Calculated properties

Calculations on a two-dimensional (2D) nanosheet of Pb$_3$S$_2$Se$_2$Sn with LDA (remark: doubtful) yield a conduction band minimum below the vacuum level of 3.49 eV.
Calculations on MoRu [No. 187] with r²SCAN yield a DOS within ~0.4 eV of E$_F$ of 0.907 states/eV per atom.
With HSE06@PBE, we obtain for In2GaAl2Sb5 [Cm] a computed band gap of 0.71 eV.
With r²SCAN, we obtain for C$_2$MoSi [No. 156] a cell parameter a of 3.117 Å and a cell length c of 10.99 Å.